| crystal | space group | case | observed | functional | result |
|---|---|---|---|---|---|
| 1T-platinum disulfide | - | - | a = 3.544, c = 5.029 Å (CdI2 type), density = 7.66 g/cm³ (hexagonal, powder) | r²SCAN+D3(BJ) | lattice constant a 3.552 Å; lattice parameter c 5.081 Å; density ρ 7.754 g/cm3; nearest-neighbor distance averaged over all atoms 2.387 Å; mean nearest-neighbour (NN) distance of sulfur for a coordination number of 3 2.387 Å |
| CaRuGa2 | Pnma | - | - | DFT-r2SCAN | V/N 18.8 Å^3/atom |
| Ti2Ni2GeSi | R3m | - | - | DFT-HSE06 | calculated largest energy gap near the Fermi level 0.933 eV; calculated gap between the highest occupied and lowest unoccupied levels 0.933 eV |
| layered LiRhO2 (11-20) | R-3m | film thickness 9.1 Å | - | DFT-HSE06 | EA 3.87 eV |
| O1-nickel dioxide | P-3m1 | zirconium on the nickel site, substitution level 1/9 | - | r²SCAN+D3(BJ) | lattice constant a 2.825 Å; ⟨dNN⟩ (dopant site, 6-fold coordination) 2.071 Å; atomic volume change ΔΩ/Ω0 6.241 % |
| Ba3ScHf2O9 | P-3m1 | Zr substituting for Hf, 1 in 4 | - | PET-OMAD-S (machine-learned potential) | ΔE_sub 0.35 eV |
| Cd4SeTe3 | Amm2 | gallium on the cadmium site (next to 4 Te), 6.25% Ga doping | - | DFT (LDA) | calculated largest energy gap near the Fermi level 0.229 eV; calculated gap between the highest occupied and lowest unoccupied levels 0.000 eV |
| ZrTi3Ge2 | I4mm | (100) surface, 5.6 Å film | - | DFT-r2SCAN | electronic density of states near the Fermi level (within about 0.2 eV) 1.358 states/eV per atom |